{"compound": "InGaZnO4 (amorphous, low density, 5.53 g/cm³)", "system": "O atom (bonded to 3 In; 3.25 Å from the defect) at interstitial H (charge -1; as a hydroxyl; nearest metals Ga at 2.4 Å, Zn at 2.5 Å, In at 3.1 Å, Ga at 3.4 Å and Zn at 3.6 Å)", "method": "HSE06 on r²SCAN geometries", "remark": "such values missed their lab check; a learned potential made the glass; metals trap two of the electrons, and in HSE06 such forms are almost never as stable as charge +1; includes a lasting rearrangement of the glass; the sign means little, as η is near 1", "quadrupole coupling C_Q of ¹⁷O [MHz]": 3.67}